First-principles data

[DFT (r2SCAN)] Ca4ZnO5 (I4), (130) surface: ionization energy = 4.19 eV